DFT results

formula; symmetry; case; theory; remark; result; experiment
Mg2CdZnS4; #123; -; r2SCAN; -; cell volume per atom 18.1 Å³/atom; -
CaPb2Ti3O9; #99; -; MACE-MPA-0+D3(BJ) (machine-learned potential); without LO-TO splitting; highest optical phonon frequency at Γ 896 cm⁻¹; -
Zr4WC5; #166; -; r2SCAN+rVV10; doubtful: it includes the strain energy of another functional's geometry; E_f -0.85 eV per atom; -
SbAsP2; #1; strained +6.75% in shear between [010] and [100]; PBE+D3(BJ); -; "mean NN distance 2.419 Å; shortest Sb–neighbor distance in the first coordination shell 2.558 Å; longest Sb bond length in the first coordination shell 2.607 Å"; -
B2 PdAl; #221; -; MEAM (force field); without LO-TO splitting; highest optical phonon frequency at Γ 258 cm⁻¹; -
AgAs2; #205; -; MACE-MPA-0 (machine-learned potential); -; E_f 0.19 eV per atom; -
8H-carborundum; #186; uniaxial [11-20] strain of +1.5%; optB88-vdW; -; average electron effective mass 0.40 m₀; unstrained SiC (phase not stated): electron mass = 0.6 m_e (mean value)
Cd3ZnSe2Te2; #8; uniaxial [001] strain of -3%; LDA; -; "directionally averaged hole effective mass (harmonic mean) 0.137 m₀; strain-induced change in total energy 3.951 meV per atom; longitudinal stress in uniaxial tension (+) or compression (−) -1.421 GPa"; -
Cd2HgSe3; #119; -; PBE; -; cell volume per atom 30.0 Å³/atom; -
Cs2Cr2Sb2O7; #12; -; PBE+U; -; E_f -1.89 eV per atom; -
silicon(IV) bromide (SiBr4); #14; uniaxial [001] strain of -0.75%; r2SCAN+D3(BJ); -; directionally averaged hole effective mass (harmonic mean) 2.628 m₀; -
WSSe; #156; +1.5% strain along [11-20], no Poisson relaxation; PBE+D3(BJ); -; average electron effective mass 0.43 m₀; -